Computed values

With HSE06+D3(BJ), we obtain for substitutional S on the O site near the interface of amorphous HfO$_2$ on monolayer WS$_2$ (a-HfO$_2$ side, 0.7 Å from interface 1, site with 2 Hf nearest neighbors) (remark: one site in one model; this method missed its lab check) a Fermi contact coupling of 33S at the atom carrying the most spin, charge state +1 of 59.0 MHz.
With hybrid DFT (HSE06), we obtain for an O vacancy with added S near the interface of amorphous Al2O3 on β-Ga2O3(-201) (1.1 Å into the amorphous Al2O3 from interface 1) (remark: one site in one model; this method missed its lab check) a Fermi contact coupling of 33S at the atom carrying the most spin, charge state +3 of 31.4 MHz.